## zinc oxide ZnO (P6<sub>3</sub>mc), wurtzite structure, in compression along [0001], other stresses relaxed
PBEsol results
compressive load per unit instantaneous area at 10% axial shortening: 7.69 GPa
compressive load per unit instantaneous area at 10.5% axial shortening: 7.50 GPa
compressive load per unit instantaneous area at 11% axial shortening: 7.33 GPa
compressive load per unit instantaneous area at 12% axial shortening: 6.48 GPa